- SrGa3Ge (space group I4mm): r²SCAN Drude plasma energy ħΩ_p 5.27 eV, root-mean-square Fermi velocity 9.85 ×10⁵ m/s, figure of merit ρ_0λ 19.2 ×10⁻¹⁶ Ω m², smallest principal plasma frequency 2.26 eV, maximum plasma frequency 6.25 eV, best-axis ρλ 14.2 ×10⁻¹⁶ Ω m²
- C11H11F3N2O4S (space group #2): r²SCAN r2SCAN gap without SOC 3.12 eV
- Sr5SnTe6 (space group #12): r²SCAN+rVV10 shifted to the HSE06 gap refractive index in the long-wavelength limit 2.58, ion-clamped dielectric constant 6.67, n(589 nm) 2.86, birefringence in the long-wavelength limit 0.005, birefringence (λ = 589 nm) 0.009, direct absorption edge (α = 1 μm⁻¹) 2.89 eV
- Sc4Cu2AgGa (space group R-3m): r²SCAN free-carrier plasma energy without interband screening 4.54 eV, minimum unscreened plasma energy over polarizations 4.33 eV, lowest plasmon frequency 12.92 eV, solar-weighted absorptance of an optically thick sample 47 %, light transmittance τ_v of a 10 nm layer 40 %, width of the hyperbolic frequency range 0.00 eV
- Ti4CO (space group #109): r²SCAN σ_abs/V for a small spherical nanoparticle in water at λ = 400–700 nm 15 μm²/μm³, σ_abs/V for a small spherical nanoparticle in water at λ = 700–1350 nm 6.0 μm²/μm³
- BaLaPd2Ga2 (space group #164): r²SCAN free-carrier plasma energy without interband screening 4.21 eV, minimum unscreened plasma energy over polarizations 3.21 eV, lowest plasmon frequency 11.51 eV, plasmonic quality factor −ε_1/ε_2 at 633 nm 0.97, solar-weighted absorptance of an optically thick sample 37 %, light transmittance τ_v of a 10 nm layer 53 %
- FrZnI3 (space group #36): r²SCAN+rVV10 calculated minimum direct energy gap 3.49 eV, calculated band gap with SOC 3.19 eV, calculated smallest same-k valence-to-conduction gap with SOC 3.19 eV
- Pt12In3Ga (space group #123): r²SCAN (remark: metallic, and in good metals electrons carry most of the heat) bulk modulus divided by modulus of rigidity 3.26, v_l 4.19 km/s, shear-wave speed c_s 1.95 km/s, mean acoustic wave velocity 2.20 km/s, Debye temperature T_D 261 K, amorphous limit of the lattice thermal conductivity 0.71 W/(m K)
- Ti3Cu2In2 (space group #65): r²SCAN DOS(E_F) 0.45 per eV per atom
- Mn3As (space group #63): r²SCAN Mn 3d projected DOS at the Fermi level (states/eV per Mn atom) 0.62, As 4s projected DOS at the Fermi level (states/eV per As atom) 0.005, As 4p projected DOS at the Fermi level (states/eV per As atom) 0.065
- HfZrTiPd4As4 (space group #6): r²SCAN 44 component of the elastic stiffness tensor in Voigt notation 58.2 GPa, 55 component of the elastic stiffness tensor in Voigt notation 52.9 GPa, 66 component of the elastic stiffness tensor in Voigt notation 69.0 GPa, 15 component of the elastic stiffness tensor in Voigt notation 4.3 GPa, 25 component of the elastic stiffness tensor in Voigt notation -1.7 GPa, 35 component of the elastic stiffness tensor in Voigt notation 5.9 GPa
- Ca3AgAl3Sn2 (space group P-62m): r²SCAN main component V_zz of the EFG tensor at Ca -0.90 ×10²¹ V/m², EFG asymmetry parameter η at the Ca site 0.55, absolute value of the nuclear quadrupole coupling constant of calcium 0.889 MHz, highest nuclear quadrupole resonance frequency of calcium 0.184 MHz, main component V_zz of the EFG tensor at Ag -1.94 ×10²¹ V/m², EFG asymmetry parameter η at the Ag site 0.00
- RbAgZrCl6 (space group #163): r²SCAN+rVV10 m* of holes parallel to the (001) plane 12 m0
- TaCrGaC (space group #186): r²SCAN DOS(E_F) 0.33 per eV per atom
- SbN2Se2 (space group #12): r²SCAN+rVV10 free-carrier plasma energy without interband screening 2.58 eV, minimum unscreened plasma energy over polarizations 0.17 eV, lowest plasmon frequency 1.02 eV, interband absorption edge 1.25 eV, photon-energy span of the clear window above the plasmon 0.23 eV, solar-weighted absorptance of an optically thick sample 71 %
- Y2MgIn (space group #123): r²SCAN L* 78, a* coordinate in CIELAB color space 0.00, b* 1, C*_ab 1
- Rb3Na3ZnF8 (space group #166): r²SCAN calculated minimum direct energy gap 5.36 eV
- Mo2Ni3Pt4 (space group #12): r²SCAN average Bader volume per Mo atom 12.4 Å³, average Bader volume per Ni atom 10.6 Å³, average Bader volume per Pt atom 16.6 Å³
- GaHfF5 (space group C2/c): r²SCAN E_f -3.31 eV atom⁻¹
- CaPtAl9 (space group #194): r²SCAN density of states at the Fermi energy including spin-orbit interaction 0.29 per eV per atom, cohesive energy with SOC 3.95 eV atom⁻¹
- Sr2Mg2P3 (space group #12): r²SCAN effective hole mass parallel to b 0.30 m0, m* of holes at 9° from the normal to (001) 1.3 m0, hole mass 9° off the a-axis 4.9 m0
- BaPtGe2 (space group Cmcm): r²SCAN density of states at the Fermi energy including spin-orbit interaction 0.49 per eV per atom
- Th(SO4)(TeO3) (space group #14): r²SCAN+rVV10 average Bader volume per Th atom 16.9 Å³, average Bader volume per Te atom 17.8 Å³, average Bader volume per S atom 3.5 Å³, average Bader volume per O atom 14.1 Å³
- Pt2AuSi4 (space group #166): r²SCAN reflectivity (450 nm) 47 %, reflectivity (550 nm) 52 %, reflectivity (633 nm) 55 %, reflectivity (650 nm) 56 %